Within r2SCAN, a Se-for-P substitution (Se_P) in W3P [I-42m] (25% Se doping) is found to have a D(E) averaged from about 0.4 eV below to about 0.4 eV above EF of 0.605 states/eV per atom.

The (001) surface of RhSnTe [P21/c] (12.0 Å film) was studied in PBEsol, where its surface energy equals 0.89 J/m^2.

YTlSeTe [P-6m2] was studied in PBEsol, where its CBM effective mass equals 0.70 m_0.

A B-for-C substitution (B_C) in chromium gallium carbide MAX phase (12.5% B doping) was studied in HSE06, where its D(E) averaged from about 0.4 eV below to about 0.4 eV above EF equals 0.323 states/eV per atom.

Within PBEsol, a (110)-cut slab of Mg2Cr2O7 (slab thickness of about 15 Å, surface indexed in the ordered cell) is found to have a max. atomic spin moment ms of 1.202 μB.

Within HSE12s, Zn5S2Te3(100) surface [I-4m2] (4.1 Å thick film) is found to have an EA of 3.06 eV.

CdGa6N2P5 [C2] (distant dopant pair) was studied in HSE06 (remark: doubtful: it includes the strain energy of another functional's geometry), where its E_int of the pair (< 0 for attraction) equals -0.331 eV.

CsCaHCl2 [P4/mmm] was studied in HSE06, where its volume equals 27.9 Å³ per atom.

A Ni-for-Cu substitution (Ni_Cu) in ZrCuGeAs [P4/nmm] (1 out of 8) was studied in r2SCAN, where its D(E) averaged from about 0.4 eV below to about 0.4 eV above EF equals 0.201 states/eV per atom.

The (100) surface of SrTaIr [P4/nmm] (6.8 Å film) was studied in r2SCAN, where its D(E) averaged from about 0.2 eV below to about 0.2 eV above EF equals 1.274 states/eV per atom.

Within PBEsol+D3(BJ), SrAg2GaGe(100) surface [I4mm] (9.0 Å thick film) (remark: doubtful: it includes the strain energy of another functional's geometry) is found to have a surface energy of 1.36 J/m^2.

Within HSE06, Cd2SeTe(010) surface [Pmc21] (7.7 Å thick film) is found to have an EA of 3.98 eV.

Within PBEsol+DMFT, a neutral Sr vacancy defect (Vac_Sr) in SrRuCoAs2 [I-4m2] (25-atom supercell) is found to have a largest screened d-shell local moment in the paramagnetic phase of 0.094 μB and a max. d-shell μ_inst of 1.471 μB.

Within PBEsol, Nb5W2(100) surface [I4/mmm] (4.8 Å thick film) is found to have a surface energy of 3.03 J/m^2.

The (100) surface of In2Ga3AsSb4 [Imm2] (8.7 Å film) was studied in r2SCAN+SOC (remark: doubtful: it includes the strain energy of another functional's geometry), where its surface energy equals 0.48 J/m^2.

A Te-for-As substitution (Te_As) (site 3 of 4) in In6GaAs7 [P1] (1 out of 14) was studied in r2SCAN, where its unit-cell edge length a equals 6.101 Å, its b-axis lattice constant equals 7.449 Å, its unit-cell edge length c equals 9.668 Å, its mean distance between the dopant and its 4 nearest neighbours equals 2.900 Å and its relative change in volume per atom equals 2.922 %.

A neutral Zr vacancy (site 1 of 2) in HfZr3O8 [C222] (36-atom cell) was studied in r2SCAN, where its total magnetization of the cell equals 4 μB and its max. atomic spin moment ms equals 0.714 μB.

An Au-for-Nb substitution (Au_Nb) in 1T-niobium(IV) sulfide [P-3m1] (1 out of 9) was studied in r2SCAN+D3(BJ), where its unit-cell edge length a equals 3.419 Å, its unit-cell edge length c equals 5.785 Å, its mean distance between the dopant and its 6 nearest neighbours equals 2.442 Å and its relative change in volume per atom equals 1.357 %.

A neutral Cr vacancy defect (Va_Cr) in VWCr2 [Fm-3m] (32-atom supercell) was studied in revTPSS, where its D(E) averaged from about 0.4 eV below to about 0.4 eV above EF equals 0.728 states/eV per atom.

NaLiZnTe2 [P3m1] was studied in PET-MAD-S 1.6+D3(BJ) (machine-learned potential), where its volume equals 25.1 Å³ per atom.

A sheet of TiSn2S6 [R-3] (2 layers) was studied in rev-vdW-DF2 (remark: doubtful: the cells may differ in a second way, such as a distortion that only some of them made, so their differences needn't come from the stated change), where its energy of cleavage equals 0.26 J/m^2.

Within PBEsol, neutral Ga on the In site (Ga_In) (site 3 of 3) in In3Ga4AsSb6 [P1] (28-atom supercell) is found to have a theoretical highest occupied to lowest unoccupied eigenvalue gap of 0.000 eV.

Within r2SCAN, a sheet of Cr2Te2BrI is found to have a D(E) averaged from about 0.4 eV below to about 0.4 eV above EF of 0.175 states/eV per atom, a spin polarisation in the vicinity of the Fermi level of 66.95 % and a max. atomic spin moment ms of 3.264 μB.

tungsten tetraboride (WB4) [P63/mmc] was studied in BEEF-vdW, where its D(E) averaged from about 0.4 eV below to about 0.4 eV above EF equals 0.105 states/eV per atom.